Calculated properties

Crystal  Symmetry  System  Theory  Result
Y$_{4}$ScSb$_{5}$  -  slab cut parallel to the (100) plane, approximately 14 Å thick, {310} in cubic notation, with lanthanum replacing the outermost yttrium  r2SCAN  work function φ 3.56 eV
KIBr$_{2}$  R$\bar{3}$m, #166  -  N12  average high-frequency dielectric constant 2.812; directionally averaged long-wavelength refractive index 1.677; signed birefringence (n$_{ε}$ − n$_{ω}$) 0.637
MgCd$_{2}$S$_{3}$  Cmc2$_{1}$, #36  (100) facet, 18.4 Å slab  r²SCAN-L  ionization potential 6.34 eV
Au3CuIn2Sn6  P-3m1  -  HISS  DOS within ~0.4 eV of E$_{F}$ 0.343 states/eV per atom
In$_{4}$SiGeS$_{10}$  P1, #1  -  HSE06  volume per atom 28.5 Å³/atom
Pt$_{6}$Ge$_{3}$Si  Amm2, #38  (010) facet, 5.2 Å slab  r²SCAN+SOC  DOS within ~0.2 eV of E$_{F}$ 0.415 states/eV per atom
BaSrPtZn  R3m, #160  neutral antisite strontium on the platinum sublattice (Sr$_{Pt}$), 28 atoms per supercell  LDA  DOS within ~0.4 eV of E$_{F}$ 0.684 states/eV per atom
ZnGeO$_{3}$ (zinc metagermanate)  Pnma, #62  platinum at the zinc position (Pt$_{Zn}$), 1/8 substitution  r2SCAN  energy of substitution 5.11 eV
ScGeO  P4/nmm  (100) surface, 5.5 Å film  mBEEF  work function φ 3.29 eV
YIrPtSi2  P4/nmm  -  PET-MAD-S 1.6 (machine-learned potential)  volume per atom 16.8 Å³/atom
GaS  R-3m  Ti substituting for Ga, 25% Ti  optB86b-vdW  calculated E$_{LUMO}$ − E$_{HOMO}$ 0.000 eV
PbSi$_{5}$Ge$_{6}$  P3m1, #156  phosphorus at the germanium position (P$_{Ge}$) (site 2 of 6), 1/18 substitution  LDA  DOS within ~0.4 eV of E$_{F}$ 0.197 states/eV per atom